When TaCo8 (space group I4/mmm) (no spin) is calculated with r²SCAN (remark: doubtful: it includes the strain energy of another functional's geometry), the ΔE vs. the FM-initialized calculation is 313.2 meV per Co atom. When Sc3Co2Al4 (space group P-6) (spins alternating (0001) planes) is calculated with LDA (remark: doubtful: it includes the strain energy of another functional's geometry), the ΔE vs. the FM-initialized calculation is 5.49 meV per Co atom. We ran optPBE-vdW on SnIn3Au3Co (space group Pmm2, #25) (AFM, alternating (010) planes) (remark: doubtful: it includes the strain energy of another functional's geometry) and found that its ΔE vs. the FM-initialized calculation is -2.72 meV per Co atom. We ran r2SCAN-L on GaCo6MgC2 (space group Fm-3m, #225) (spin polarization neglected) (remark: doubtful: it includes the strain energy of another functional's geometry) and found that its ΔE vs. the FM-initialized calculation is 33.46 meV per Co atom. When PtCo2W (space group I-4m2, #119) (spin polarization neglected) is calculated with r²SCAN (remark: doubtful: it includes the strain energy of another functional's geometry), the ΔE vs. the FM-initialized calculation is 204.8 meV per Co atom. We ran RPA@PBEsol on Al2Co3Si (space group P4/mmm, #123) (spin polarization neglected) (remark: doubtful: it includes the strain energy of another functional's geometry) and found that its ΔE vs. the FM-initialized calculation is 29.67 meV per Co atom. We ran WC on CoScC (space group P42/mmc, #131) (AFM, alternating (100) planes) (remark: doubtful: it includes the strain energy of another functional's geometry) and found that its ΔE vs. the FM-initialized calculation is 1.63 meV per Co atom. We ran r²SCAN on CoK2Te2 (space group Ibam, #72) (spin polarization neglected) (remark: doubtful: it includes the strain energy of another functional's geometry) and found that its ΔE vs. the FM-initialized calculation is 852.7 meV per Co atom. We ran HISS on CoSr2O3Cl (space group P4/nmm, #129) (AFM, alternating (100) planes) (remark: doubtful) and found that its ΔE vs. the FM-initialized calculation is -120.3 meV per Co atom. When Co6SnTeSe (space group I4mm) (no spin) is calculated with HSE06 (remark: doubtful: it includes the strain energy of another functional's geometry), the ΔE vs. the FM-initialized calculation is 549.2 meV per Co atom. When double perovskite CoCa2TeO6 (spin polarization neglected) is calculated with r²SCAN, the ΔE vs. the FM-initialized calculation is 1226 meV per Co atom. We ran r²SCAN on CoRb2F4 (space group I4/mmm, #139) (AFM, alternating (101) planes) (remark: doubtful: it includes the strain energy of another functional's geometry) and found that its ΔE vs. the FM-initialized calculation is -369.3 meV per Co atom. We ran vdW-DF2 on Co2B (dicobalt boride) (space group Fddd, #70) (AFM, alternating (100) planes) (remark: doubtful: it includes the strain energy of another functional's geometry) and found that its ΔE vs. the FM-initialized calculation is 43.48 meV per Co atom. We ran r²SCAN on Co6Ta2B (space group Fm-3m, #225) (spin polarization neglected) (remark: doubtful: it includes the strain energy of another functional's geometry) and found that its ΔE vs. the FM-initialized calculation is 13.11 meV per Co atom. When CoCdF5 (space group Immm, #71) (spin polarization neglected) is calculated with PBEsol (remark: doubtful: two programs disagree under PBEsol), the ΔE vs. the FM-initialized calculation is 99.45 meV per Co atom. When AlCo3Ag3 (space group R3m, #160) (spin polarization neglected) is calculated with PBEsol (remark: doubtful), the ΔE vs. the FM-initialized calculation is 102.9 meV per Co atom. We ran r2SCAN+rVV10 on Zr4CoN5 (space group I4/m, #87) (AFM, alternating (101) planes) (remark: doubtful: it includes the strain energy of another functional's geometry) and found that its ΔE vs. the FM-initialized calculation is -18.47 meV per Co atom. We ran LDA on InCoHf2 (space group P4/mmm, #123) (spin polarization neglected) (remark: doubtful: it includes the strain energy of another functional's geometry) and found that its ΔE vs. the FM-initialized calculation is -9.99 meV per Co atom. When Pt4Co (space group I4/mmm, #139) (AFM, alternating (101) planes) is calculated with r2SCAN-L (remark: doubtful: it includes the strain energy of another functional's geometry), the ΔE vs. the FM-initialized calculation is 97.38 meV per Co atom. When Pt2Co (space group I41/amd, #141) (spin polarization neglected) is calculated with PBEsol (remark: doubtful: two programs disagree under PBEsol), the ΔE vs. the FM-initialized calculation is 354.5 meV per Co atom. When Co6BSiGe (space group P-6) (no spin) is calculated with LDA (remark: doubtful: it includes the strain energy of another functional's geometry), the ΔE vs. the FM-initialized calculation is 15.55 meV per Co atom. We ran r²SCAN on WCoPt2 (space group I4/mmm) (no spin) (remark: doubtful: it includes the strain energy of another functional's geometry) and found that its ΔE vs. the FM-initialized calculation is 174.9 meV per Co atom. We ran HSE06 on CsCl-type CoSi (space group Pm-3m) (spins alternating (110) planes) (remark: doubtful: it includes the strain energy of another functional's geometry) and found that its ΔE vs. the FM-initialized calculation is 280.1 meV per Co atom. We ran GAM on Co5Ta (space group Cmmm, #65) (spin polarization neglected) (remark: doubtful: it includes the strain energy of another functional's geometry) and found that its ΔE vs. the FM-initialized calculation is 215.2 meV per Co atom.